Calculated properties

Crystal	Symmetry	Method	Result
MgHfGa	P63/mmc	r2SCAN	wavelength of the reflectance dip 610 nm; reflectivity at the dip 49 %
Ti3CoPd2	P4/mmm	r2SCAN	wavelength of the reflectance dip 520 nm; reflectivity at the dip 42 %
C22H36MnN6O12	P-1	r²SCAN+rVV10	number of electrons in occupied 2p states per C atom 2.5; C 2p-band center vs. VBM (occupied states) -6.51 eV; number of electrons in occupied 2p states per O atom 4.7; O 2p-band center vs. VBM (occupied states) -5.12 eV
Ti5Bi	P-62m	r2SCAN	(ρλ)_max (worst transport axis) 28.7 ×10⁻¹⁶ Ω m²; transport spin polarisation 4 %
Ba3CeInS6	R-3c	r²SCAN+rVV10	In NQCC (absolute value) 36.4 MHz; highest In NQR frequency 6.06 MHz; V_zz at the S nucleus 5.25 ×10²¹ V/m²; EFG asymmetry parameter η at the S site 0.16; S NQCC (absolute value) 8.81 MHz; highest S NQR frequency 4.42 MHz
Ta6VPt	Pm-3	r2SCAN	volume 17 Å³ per atom
CsKPo	Pnma	r²SCAN+rVV10	mean Bader effective charge Q_B of Cs 0.72 e; mean Bader effective charge Q_B of K 0.75 e; mean Bader effective charge Q_B of Po -1.47 e
In2Se5	C2/m	GW (G₀W₀@r²SCAN)	calculated band-gap energy 1.6 eV